First-principles data

crystal, symmetry, functional, polycrystalline transverse sound velocity [km s⁻¹], Θ_D (elastic) [K]
In6BiSb2Te2Se, C2/m, PBEsol, 1.768, 194.3
trigonal Fe2Co3Si, No. 164, HSEsol, 4.042, 601.4
orthorhombic InAl4As3Bi2, No. 44, r2SCAN, 2.502, 274.8
triclinic Mg2Cd4SeS3Te2, No. 1, r2SCAN, 1.886, 207.6
orthorhombic TiNbGe, No. 25, PBEsol, 2.723, 359.9
Sr3CaCl8, Pm-3m, PET-OMat-S (machine-learned potential), 2.103, 230.8
monoclinic Nb10CoIr, No. 12, PBEsol, 2.585, 339.8
monoclinic Ba9TeSe2, No. 12, PET-OMAD-S (machine-learned potential), 1.197, 106.3
orthorhombic ordered Ga0.25Al0.75P0.75Sb0.25, No. 38, MACE-MPA-0 (machine-learned potential), 3.354, 393.5
Si4GeSn3, Cm, PBEsol, 2.955, 332.6
TiNb2Fe2Pd, I4mm, MACE-MPA-0 (machine-learned potential), 2.219, 304.0
orthorhombic WRh2Cu, No. 47, HSE06, 2.989, 416.2
AgCdHgGaTe4, I-4, PET-OMAD-S (machine-learned potential), 1.541, 162.0
rhombohedral ordered Ba0.25Sr0.75Si2, No. 155, PET-OMAD-S (machine-learned potential), 2.907, 337.1
AlGaNAs, Pmc21, PET-OMat-S (machine-learned potential), 3.567, 463.9
TeSe5, C2, LDA, 2.015, 229.8
InGa5Al2P8, R3m, PBEsol, 3.525, 423.8
orthorhombic AgGeNO, No. 26, PBEsol, 2.661, 358.5
orthorhombic ordered SrMgSi0.5Ge0.5, No. 26, PBEsol, 3.097, 348.5
Cd3Au3Ag2, C2/m, PBEsol, 1.270, 164.4
TiVSi2C4, Pm, PET-MAD-S 1.6 (machine-learned potential), 5.171, 765.8
monoclinic SnPb5Si4Ge2, No. 8, MACE-MPA-0 (machine-learned potential), 1.439, 154.9
orthorhombic ZnSc2In, No. 47, HSE06, 2.856, 345.0
orthorhombic Sr2InSi, No. 38, HSEsol, 2.633, 275.0
MoWRh6, P-6m2, PET-OMAD-S (machine-learned potential), 3.098, 429.6
monoclinic K3Tl2InI6, No. 8, SevenNet-l3i5 (machine-learned potential), 1.016, 95.22
monoclinic ScInNb2O8, No. 3, r2SCAN, 3.525, 515.4
monoclinic ordered Ta0.75Nb0.25As, No. 5, PBEsol, 3.057, 393.1
orthorhombic ordered ZnS0.6Te0.4, No. 44, PBEsol, 2.430, 286.8
cubic Be4SO3, No. 215, AM05, 6.345, 1020
monoclinic Sc2SnSe2S2, No. 8, PBEsol, 2.471, 284.0
tetragonal Gd3HfO, No. 115, PBEsol, 2.078, 246.2